Calculations on a Ga atom (with a share of the trapped electrons; neighbours O at 1.92, 1.95 and 2.05 Å; nearest metal In at 2.72 Å; 3.22 Å from the defect) at interstitial H (charge -1; as a hydroxyl; nearest metals Zn at 2.6 Å, In at 2.7 Å, In at 2.8 Å, In at 3.0 Å and Ga at 3.2 Å) in amorphous oxide with a metal composition of In:Ga:Zn = 2:2:1 with HSE06 ΔSCF on r2SCAN geometries (remark: not checked against measurements; a learned potential made the glass; metals trap two of the electrons, and in HSE06 such forms are almost never as stable as charge +1; includes a lasting rearrangement of the glass; without the cell's charged background, about 0.2 eV higher per unit of positive charge) yield a core-level Ga 2p binding-energy shift (relative to its element's mean in the defect-free film) of -0.63 eV.
Calculations on a Ga atom (with a share of the trapped electrons; neighbours O at 1.86, 1.89 and 1.97 Å; nearest metal Zn at 2.35 Å; 3.22 Å from the defect) at an O vacancy holding one H (charge -1; as H on metal; the missing O was bonded to 2 Ga and 1 Zn; nearest metals Zn at 1.6 Å, Ga at 1.8 Å, Zn at 3.0 Å, Ga at 3.2 Å and Zn at 3.3 Å) in a-GaZnO (Ga:Zn = 1:2) with LAK ΔSCF on r2SCAN geometries (remark: not checked against measurements; a learned potential made the glass; metals trap two of the electrons, and in HSE06 such forms are almost never as stable as charge +1; without the cell's charged background, about 0.2 eV higher per unit of positive charge) yield a core-level Ga 2p binding-energy shift (relative to its element's mean in the defect-free film) of -0.54 eV.
Calculations on a Ga atom (with a share of the trapped electrons; neighbours O at 1.94, 2.01 and 2.02 Å; nearest metal Zn at 2.72 Å; 1.62 Å from the defect) at an O vacancy (charge 0; the missing O was bonded to 1 Ga and 3 Zn; nearest metals Ga at 1.6 Å, Zn at 1.8 Å, Zn at 2.5 Å, Zn at 2.7 Å and Ga at 3.6 Å) in a-GaZnO (Ga:Zn = 1:1) with HSE06 ΔSCF on r2SCAN geometries (remark: not checked against measurements; a learned potential made the glass) yield a core-level Ga 2p binding-energy shift (relative to its element's mean in the defect-free film) of -0.70 eV.
With HSE06 ΔSCF on r2SCAN geometries, we obtain for a Ga atom (neighbours O at 1.83, 1.85, 1.85 and 1.90 Å; nearest metal Ga at 2.80 Å) in non-crystalline Ga2O3 (melt-quench model no. 1, without defects) (remark: not checked against measurements; a learned potential made the glass) a core-level Ga 2p binding-energy shift (relative to its element's mean in the defect-free film) of 0.19 eV.